First-principles data

## Ga2B5P6Sb [R3m], neutral P vacancy (site 6 of 6), 42-atom cell, from the pure elements
DFT-HSE06 results
remark: doubtful: it includes the strain energy of another functional's geometry
E_form: 1.82 eV

## WSnS3Se [Imm2], (110) surface, 15.3 Å film
HSE12s results
D(E) averaged from about 0.2 eV below to about 0.2 eV above EF: 0.185 states/eV per atom

## BiSc₂O₂ [I4/mmm, #139], arsenic-on-bismuth substitution (As_Bi), 1 out of 5
DFT-r2SCAN results
D(E) averaged from about 0.4 eV below to about 0.4 eV above EF: 0.130 states/eV per atom

## Nb₂Cs₅S₄Br₉ [Immm, #71], neutral niobium self-interstitial (Nbᵢ), 40-atom supercell, elemental reference states
vdW-DF2 results
remark: doubtful: it includes the strain energy of another functional's geometry
E_form: -0.74 eV

## Y₂RbCsSe₄(11-20) slab [P-6m2, #187], 4.2-Å-thick slab
DFT-HSE06 results
ionization energy: 5.57 eV

## Nb₅Ta₄Ti(101) slab [P4/mmm, #123], 9.6-Å-thick slab
PET-OMat-S (machine-learned potential) results
surface energy per unit area: 2.23 J/m^2

## CuAg [R-3m, #166]
vdW-DF-cx results
formation enthalpy: 0.14 eV atom⁻¹

## W₂TaS₅Se [Cm, #8]
HSE06+D3(BJ) results
formation enthalpy: -1.03 eV atom⁻¹

## Ni₅AuSe₈ [F-43m, #216], neutral selenium vacancy (V_Se) (next to 1 Au and 3 Ni), 28-atom supercell, elemental reference states
TM results
remark: doubtful: it includes the strain energy of another functional's geometry
E_form: 1.37 eV

## C14 Laves phase Os₂Gd, neutral gadolinium vacancy (V_Gd), simulation box of 36 atoms
DFT-PBEsol results
D(E) averaged from about 0.4 eV below to about 0.4 eV above EF: 0.963 states/eV per atom
spin polarisation near the Fermi level: -0.37 %
net spin magnetization integrated over the cell: 75.39 μ_B
largest single-site spin moment (m_max): 6.996 μ_B

## niobium(IV) fluoride [I4/mmm, #139], two-dimensional (2D) nanosheet, number of layers: 1
r2SCAN+rVV10 results
work function: 5.24 eV

## InZnMg(11-20) slab [P-6m2, #187], 11.6-Å-thick slab
DFT (LDA) results
remark: doubtful: it includes the strain energy of another functional's geometry
surface energy per unit area: 0.77 J/m^2

## V₅S₄ [I4/m, #87]
DFT (LDA) results
D(E) averaged from about 0.4 eV below to about 0.4 eV above EF: 0.661 states/eV per atom

## NbTi₄N₄ [I4/m, #87], neutral antisite titanium on the niobium sublattice (Ti_Nb), simulation box of 36 atoms
DFT-r2SCAN results
D(E) averaged from about 0.4 eV below to about 0.4 eV above EF: 0.447 states/eV per atom

## PdAuAl4 [P4/mmm]
DFT-PBEsol results
lowest zone-center optical phonon frequency (negative if imaginary): 106.3 cm-1

## YAuGa6 [P4/mmm], neutral C interstitial, 32-atom cell
TM results
D(E) averaged from about 0.4 eV below to about 0.4 eV above EF: 0.332 states/eV per atom

## AlY₃N₄ [Pm-3m, #221]
DFT-r2SCAN results
formation enthalpy: -1.58 eV atom⁻¹

## Ru₃Ge₇ [Im-3m, #229]
DFT-r2SCAN results
lattice parameter a: 8.677 Å

## boron carbide (B₁₃C₂), oxygen-on-boron substitution (O_B) (next to 5 B and 1 C), 1 out of 52
DFT-PBEsol results
substitution energy: 0.05 eV

## Al₂B₄N₅P [R3, #146], two-dimensional (2D) nanosheet, number of layers: 1
DFT-r2SCAN results
remark: doubtful
ionization energy: 5.54 eV

## BiIn₄Ag₂SbTe₄ [C222, #21]
DFT-PBEsol results
G_VRH: 15.11 GPa
VRH Young's modulus: 40.51 GPa
highest zone-center phonon frequency of the computed cell: 172.3 cm-1
alloy formation enthalpy from the I-4m2 parent compounds AgIn₂SbTe₂ and AgIn₂BiTe₂: 0.681 meV per atom
VRH Poisson's ratio: 0.340
polycrystalline longitudinal sound velocity: 3.187 km/s

## Mg₃Si₂ [P4/mbm, #127]
WC results
D(E) averaged from about 0.4 eV below to about 0.4 eV above EF: 0.286 states/eV per atom

## In₃Sc₅N₈ [P2/m, #10], neutral nitrogen vacancy (V_N) (site 2 of 4), 32-atom supercell, elemental reference states
DFT-PBEsol results
E_form: 2.48 eV

## ZnZrSc₂ [P4/mmm, #123]
DFT-PBEsol results
bulk modulus B: 78 GPa

## Al₄Ni₃Ru₂Ti(110) slab [P4mm, #99], 4.2-Å-thick slab
HSE12s results
calculated energy band gap: 0.00 eV

## Ta3TiC3Si [Cm]
PET-OMat-S (machine-learned potential) results
formation enthalpy: -0.45 eV atom⁻¹

## AgHgF6 [P-1], neutral Hg vacancy, 32-atom cell, from the pure elements
DFT-PBEsol results
E_form: 4.88 eV

## Ru₂SrGeP [I4mm, #107], palladium-on-ruthenium substitution (Pd_Ru), 1 out of 10
DFT-PBEsol results
D(E) averaged from about 0.4 eV below to about 0.4 eV above EF: 0.383 states/eV per atom

## Zr₅InN₄ [C2/m, #12]
DFT-PBEsol results
formation enthalpy: -1.02 eV atom⁻¹

## BiSb₅S₂Te₇ [P1, #1], tin-on-antimony substitution (Sn_Sb) (site 2 of 5), 1 out of 10
rev-vdW-DF2 results
substitution energy: -0.23 eV

## FrSbO₃ [P-1, #2], neutral francium vacancy (V_Fr), simulation box of 30 atoms
r2SCAN+D3(BJ)-ATM results
remark: doubtful: it relaxed to a cell whose proportions differ from the given one's by over 8%
net spin magnetization integrated over the cell: 1 μ_B
largest single-site spin moment (m_max): 0.551 μ_B

## Mo₅V₄ [C2/m, #12], neutral vanadium vacancy (Vac_V) (site 1 of 2), simulation box of 36 atoms
GAM results
D(E) averaged from about 0.4 eV below to about 0.4 eV above EF: 0.830 states/eV per atom